Simulation summary

1. C4H8N2O2Se (space group #2), uniaxially strained by -1.5% along [010]: HSE06+D3 computed bandgap 3.36 eV
2. NiCu4Al2 (space group #166), uniaxially strained by +0.8% along [11-20]: HSE06 computed bandgap 0.00 eV
3. Mg2PbSnSe4 (space group #10), constrained to the Mg2PbSnS4 lattice: HSE06 computed bandgap 0.41 eV
4. ordered Sr2Zn0.5Cd0.5Si2OS6 (space group #81): optPBE-vdW computed bandgap 3.22 eV
5. Cd2Zn5S4Se3 (space group R3m): HSE06 computed bandgap 1.86 eV
6. SbPS (space group P4/nmm), on the lattice of SbPSe: LDA (VWN) computed bandgap 0.00 eV
7. MgZrS2 (space group #194), constrained to the MgZrSe2 lattice: HSE06 computed bandgap 0.71 eV
8. PbAs2O6 (space group #162): HSE06 computed bandgap 3.94 eV
9. KUO3 (space group Pm-3m): LDA (remark: doubtful: the gap is so narrow that the bands may be crossed or inverted) computed bandgap 0.04 eV
10. MnGe2 (space group #140): LDA computed bandgap 0.00 eV
11. C10H10Cl2CdN6O2 (space group #2): HSE06+D3(BJ) computed bandgap 3.84 eV
12. AgGaP2Se6 (space group #163), -0.5% biaxial strain parallel to (0001): HSE06+D3 computed bandgap 1.51 eV [measured: unstrained AgGaP2Se6 (α, orthorhombic, Pbca): band gap 2.6 eV]